Calculated properties

Within DD-r2SCAN, a H–Si defect pair (H_i–Si_Hf) in Hf1 O4 Si1 (I41/amd) (global-minimum configuration found for each charge state) (remark: the supercell may bias an open shell's anisotropy; not checked against measurements) is found to have a minimum eigenvalue of the elastic dipole tensor P(q = +2), electron chemical potential at the VBM (positive for a defect that expands the host) of -17.5 eV, an intermediate principal double-force moment of the defect (elastic dipole, positive = expansive), charge +2, Fermi level at the top of the valence band of -7.4 eV and a largest eigenvalue of the defect force-dipole tensor at charge +2, with the Fermi level at the valence band edge (positive when the defect expands the lattice) of 12.5 eV.
Within r²SCAN, bromine trapped by the aluminum vacancy in Al2 Au1 (Fm-3m) (Br with 4 Au and 6 Al neighbors) is found to have a Br LVM energy (lowest of 3 modes, fixed host) of 14 meV, a Br LVM energy (middle of 3 modes, fixed host) of 14 meV and an energy of the highest of the three local vibrational modes of Br in a frozen host lattice of 14 meV.
Within GGA-PBEsol, the band of the O-H stretch of weakly hydrogen-bonded OH bonded to B (one mode per cell) at the reacting site before the step B-O-H* + Hf(NMe2)4 → B-O-Hf(NMe2)3* + HNMe2 (earlier: BCl3 binds at O-H and loses Cl as HCl, then H2O replaces the grafted group's Cl with OH, releasing HCl (twice)) on α-cristobalite SiO2(101) with 4.9 single silanols per nm² (1.6 nm² cell) (remark: not checked against measurements) is found to have an IR intensity per cell from the dynamic dipole normal to the surface of 34 km/mol.
bulk ZnSe (F-43m) in which Sb substitutes for 6.25% of the Se (N_Sb = 1.4×10²¹ cm⁻³) (periodically repeated neutral dopants, lattice constants fixed at the undoped r2SCAN values, no SOC) was studied in LAK on r2SCAN geometries (remark: not checked against measurements; its carriers are neither clearly free nor bound; the valence band edge is ill-defined), where its theoretical center of gravity of the majority-spin in-gap impurity band relative to the valence-band maximum equals 0.24 eV, its theoretical in-gap impurity band minimum above the VBM (majority spin) equals -0.02 eV, its theoretical upper edge of the majority-spin impurity band in the gap, measured from the valence band maximum equals 0.48 eV, its occupation of the spin-up (majority) impurity band in the bandgap equals 94 %, its in-gap IB weight on Sb (majority spin, ↑) equals 36 % and its combined contribution of the sites adjacent to the Sb dopant to the spin-majority defect band in the gap equals 18 %.
Within r²SCAN, a Mg–Ge defect pair (Mg_C–Ge_C) in C (Fd-3m) (total magnetic moment 1 μB for q = +1 and 0 μB for q = 0) (remark: it has rearranged away from the named sites) is found to have a ΔQ (+1/0) of 0.21 amu^½ Å and a peak atomic displacement for the +1/0 charge-state pair of 0.03 angstrom.
The etch step (*Si)2(*SiF)SiF + HF(g) → (*Si)2SiF2 + *SiHF (HF breaking the Si-Si dimer bond; biaxially strained by +2%) on fluorine-passivated Si(100)-2×1 surface with one fluorine atom on each dimer atom (A_cell = 1.23 nm²) was studied in transition-state theory on r2SCAN+rVV10 (remark: this method missed its lab check on barriers), where its log₁₀[k(25 °C)/s⁻¹] for reaction from the adsorbed complex equals -12.5, its log₁₀[k(250 °C)/s⁻¹] for reaction from the adsorbed complex equals -1.8 and its log₁₀[k(600 °C)/s⁻¹] for reaction from the adsorbed complex equals 3.9.
Within RPBE//r2SCAN+rVV10, the reaction Hf* + 4 F* + 3 HI(g) → HfFI3(g) + 3 HF(g) at the added Hf atom (originally bonded to 6 F) on HfF4(100) carrying one additional HfF4 formula unit (1.52 nm² slab cell) (remark: r2SCAN+rVV10 missed its lab check on which materials etch) is found to have an overall ΔE per removed atom of 0.97 eV.
Within G0W0@ωB97X-D3(BJ)//ωB97X-D3(BJ), gaseous (SiH3)2O (name: disiloxane) (remark: not checked against measurements) is found to have an E_B of occupied level 7 (numbered from the HOMO, degenerate levels grouped) of 31.1 eV.
Within r²SCAN, an In atom (bonded to 5 O; 2.66 Å from the defect) at an O vacancy (charge +2; the missing O was bonded to 4 In; nearest metals In at 2.0 Å, In at 2.6 Å, In at 2.6 Å, In at 2.7 Å and In at 3.6 Å) in amorphous In-Ga-Zn-O (In:Ga:Zn = 4:1:1) (remark: such values missed their lab check, which had only other elements; a learned potential made the glass; includes a lasting rearrangement of the glass) is found to have a nuclear quadrupole interaction constant C_Q(¹¹⁵In) of 113 MHz and an electric-field-gradient (EFG) asymmetry η of 0.89.
A kink in a step parallel to the [-111] direction on the (211) facet of Mo (Im-3m) (9-fold coordinated Mo site (neighbors within 3.25 Å) on vicinal (15 7 10) with 11.6 Å wide terraces and a kink–kink distance of 8.1 Å, no reconstruction) was studied in GGA-PBEsol, where its displacement u_⊥ from the bulk lattice site (normal to the vicinal plane, positive outwards) equals -0.13 angstrom, its average change from bulk in the lengths of bonds to neighboring atoms equals -2.0 % and its mean energy of the filled d states (E_F set to zero) equals -2.33 eV.
Within HSE06 + one-dimensional multiphonon theory, Co at the Ti position (Co_Ti) in anatase TiO2 (I41/amd) (total spin moment of 3 μB in the +2 charge state and 2 μB in the +1 charge state, with a metastable structure in the +1 charge state) (remark: the same atoms are lower as another defect; the spin is unsure; the carrier changes its orbital on the way; the host also self-traps holes; from an extrapolated curve; such values missed their lab check badly, and real capture can be far faster) is found to have a σ_p (direct multiphonon, 300 K, q = +1) of 1.5e-15 cm², a σ_p (direct multiphonon, 150 K, q = +1) of 1e-15 cm², a σ_p (direct multiphonon, 450 K, q = +1) of 1.7e-15 cm², a C_p (300 K, direct multiphonon capture, defect charge q = +1 before capture) of 1.5e-08 cm³/s and an activation energy of the hole capture cross section near 300 K for charge state +1 of 0.01 eV.
Within HISS, Au at the Ga position (Au_Ga) in As1 Ga1 (total magnetic moment 3 μB for q = +1 and 2 μB for q = 0) (remark: the spin is unsure; such values missed their lab check) is found to have a lattice relaxation energy in charge state +1, starting from the relaxed structure of charge state 0 of 0.15 eV, a Huang-Rhys parameter for charge state +1, from the relaxed geometry of charge state 0 of 12, an accepting-mode phonon energy ħΩ for charge state +1, along the +1/0 configuration coordinate of 12 meV, a lattice relaxation energy in charge state 0, starting from the relaxed structure of charge state +1 of 0.15 eV, a Huang-Rhys parameter for charge state 0, from the relaxed geometry of charge state +1 of 12 and an accepting-mode phonon energy ħΩ for charge state 0, along the +1/0 configuration coordinate of 12 meV.